First-principles data

At the hybrid DFT (HSE06) level, substitutional Cl at the O site in amorphous InGaZnO$_4$ quenched at 270 K/ps (at an O site originally bonded to Ga at 1.87 Å, Zn at 2.03 Å, Zn at 2.05 Å, In at 2.26 Å) (remark: a learned potential made the glass; not checked against measurements; one site in one model; includes a lasting rearrangement of the glass) shows a Fermi level, counted upwards from the conduction band minimum, at which the ion takes two electrons and parts into a neutral O vacancy and a distant ion (charge +1) of 0.80 eV.